Simulation summary

Task: estimate the optB88-vdW result for the Ru-Co-Sn compound Ru2CoSn in #225.
Answer: density of states within about 0.4 eV of the Fermi energy 1.343 states/eV per atom, spin polarization ratio near the Fermi energy -8.85 % and largest atomic spin magnetic moment 1.338 μB